Computed values

At the HISS level, an Cl-substituted O dangling bond (one Hf back bond) near the amorphous HfO₂/monolayer MoS₂ interface (2.0 Å into the a-HfO₂ from interface 1) (remark: one site in one model; not checked against measurements) shows a passivation reaction energy (negative if exothermic) exchanging atoms with Cl2 molecules and O2 molecules (Fermi level at mid-gap of monolayer MoS2) of -1.29 eV.